DFT results

When Eu$_{2}$F$_{3}$I [P$\bar{3}$m1] is calculated with r²SCAN, the formation energy is -3.5 eV/atom.